According to DFT (r2SCAN), Rb4RuF6 (R-3c) has a G-modulus of 17 GPa and a Young modulus of 43 GPa. At the r²SCAN+rVV10 level, CaCd2Sb2 (P-3m1) shows a G-modulus of 23 GPa and a Young modulus of 60 GPa.